First-principles data

When a sheet of Mn2NiO8 (space group P-3) (3 layers) is calculated with r2SCAN meta-GGA, the magnetic moment is 0.18 μB/atom. When a neutral N vacancy (VN) (next to 5 Hf and 1 Zr) in hafnium zirconium nitride Hf3ZrN2 (space group C2/m, #12) (36 atoms/cell) is calculated with r2SCAN+rVV10, the density of states within about 0.4 eV of the Fermi level is 0.597 states/eV per atom. We ran r2SCAN+rVV10 on substitutional Li on the Mg site (LiMg) in magnesium manganese oxide Mg2MnO3 (space group C2/m, #12) (1 of 8 replaced) and found that its net spin moment of the cell is 1 μB and its largest spin moment on one atom is 4.310 μB. When a sheet of Sb4S2SeTe3 (space group Cm) (2 layers) is calculated with mTASK, the electron effective mass is 0.27 m_e. We ran r2SCAN+rVV10 on a (100)-oriented surface of AsCaGeRu2 (space group I4mm, #107) (4.2 Å slab) and found that its density of states within about 0.2 eV of the Fermi level is 0.928 states/eV per atom. When a (110)-oriented surface of Hf2Pt2GaBi intermetallic (space group I-42d, #122) (4.5 Å slab) is calculated with HSE06 hybrid DFT, the computed band gap is 0.00 eV. When the magnesium lead mercury selenide MgPb2HgSe4 (space group I-42m, #121) is calculated with GW (G0W0@PBE), the computed band gap is 1.25 eV. We ran r2SCAN+rVV10 on a neutral O interstitial (O_{i}) in tantalum chromium aluminum carbide TaCr3Al2C2 (space group P3m1, #156) (32 atoms/cell) (remark: doubtful: the average over energy may be far from the value at the Fermi level itself, and can even change the other way) and found that its density of states within about 0.4 eV of the Fermi level is 0.641 states/eV per atom. When substitutional Zn on the Ag site (ZnAg) (11-fold site) in Au2Ag7 intermetallic (space group P-62m, #189) (1 of 21 replaced) is calculated with PET-OMat-S (machine-learned potential), the substitution energy is -0.27 eV. When a (100)-oriented surface of CsHO (space group Pnma, #62) (11.0 Å slab) is calculated with HISS+SOC (remark: doubtful: it includes the strain energy of another functional's geometry), the surface energy is 0.20 J/m2. When substitutional Au on the Pd site (AuPd) in ScPtPdNi intermetallic (space group Pmmm, #47) (1 of 8 replaced) is calculated with SevenNet-0 (machine-learned potential), the substitution energy is 0.32 eV. We ran HISS on a (101)-oriented surface of PdAgSn4 intermetallic (space group P4/mmm, #123) (7.6 Å slab) (remark: doubtful) and found that its density of states within about 0.2 eV of the Fermi level is 0.304 states/eV per atom. We ran LAK on RhS8Sb3 (space group R-3m, #166) (remark: doubtful: it includes the strain energy of another functional's geometry) and found that its formation energy is -0.26 eV/atom. We ran r2SCAN meta-GGA on WMoRu6 intermetallic (space group P-3m1, #164) and found that its volume is 14.0 Å³/atom. When a neutral As vacancy (VAs) (3-fold site) in barium cadmium arsenide Ba2Cd2As3 (space group C2/m, #12) (42-atom cell, chemical potentials of the pure elements) is calculated with r2SCAN+D4 (remark: doubtful), the formation energy is 2.51 eV. We ran DFT (PBEsol) on Al6NP3As2 (space group Pm) and found that its formation energy is -0.53 eV/atom. We ran HSE06 hybrid DFT on substitutional Sb on the S site (SbS) (site 5 of 5) in B2S5Sr2 (space group P1, #1) (1 of 20 replaced) and found that its substitution energy is 3.50 eV. When the (010) surface of TlF3 (space group Pnma) (7.1 Å film) is calculated with HSE06 hybrid DFT, the computed band gap is 3.84 eV. We ran rev-vdW-DF2 on BaGa3Al (space group I4mm) (remark: doubtful: it includes the strain energy of another functional's geometry) and found that its formation energy is -0.44 eV/atom. When substitutional Mn on the In site (MnIn) (3-fold site) in indium selenide In3Se4 (space group R-3m, #166) (1 of 12 replaced) is calculated with r2SCAN+rVV10 (remark: doubtful: it includes the strain energy of another functional's geometry), the substitution energy is -0.33 eV. When Pt substituting for Pd in Pd2AuCu3 (space group P4/mmm) (1 in 8) is calculated with DFT-LDA, the density of states within about 0.4 eV of the Fermi level is 0.396 states/eV per atom. We ran HSE06 hybrid DFT on the (100) surface of Ir2CoNi (space group I-4m2) (5.4 Å film) and found that its computed band gap is 0.00 eV. We ran DFT-LDA on Ge substituting for P (next to 4 Ga) in InGa2P2Sb (space group Imm2) (1 in 10) (remark: doubtful: it includes the strain energy of another functional's geometry) and found that its substitution energy is 0.67 eV. We ran DFT (PBEsol) on CaAg2Ga intermetallic (space group R-3m, #166) (remark: without LO-TO splitting) and found that its highest zone-center phonon is 204 cm-1. When a (110)-oriented surface of BaCuSn intermetallic (space group C2/m, #12) (8.3 Å slab) is calculated with r2SCAN meta-GGA (remark: doubtful: this method may have relaxed the cell to another structure than the given one), the work function is 2.17 eV. We ran r2SCAN meta-GGA on AsSb2Sc4Te (space group P2/m, #10) and found that its lattice constant a is 7.081 Å, its lattice constant b is 4.076 Å and its lattice constant c is 7.090 Å. We ran HSE06 hybrid DFT on a (10-10)-oriented surface of calcium copper germanide CaCu2Ge (space group P6_3/mmc, #194) (3.6 Å slab) and found that its computed band gap is 0.00 eV. We ran SevenNet-l3i5 (machine-learned potential) on a (110)-oriented surface of TaNb4Mo5 intermetallic (space group P4/mmm, #123) (4.5 Å slab) and found that its surface energy is 2.17 J/m2. We ran MACE-MPA-0 (machine-learned potential) on neutral Ir on the Sc site (IrSc) (site 2 of 3) in Sc5Ir6Sn intermetallic (space group C2/m, #12) (24-atom cell, chemical potentials of the pure elements) and found that its formation energy is 3.25 eV. We ran r2SCAN meta-GGA on cupric oxide (space group P4_2/mmc, #131) and found that its lattice constant a is 2.894 Å and its lattice constant c is 5.126 Å. When the platinum tin telluride PtSnTe (space group Pca2_1, #29) is calculated with r2SCAN+SOC (remark: doubtful: it includes the strain energy of another functional's geometry), the formation energy is -0.54 eV/atom. When MgZn5Se4Te2 (space group P31m) is calculated with PET-OMAD-S (machine-learned potential), the lowest optical phonon at the zone centre (negative if imaginary) is 45.20 cm⁻¹.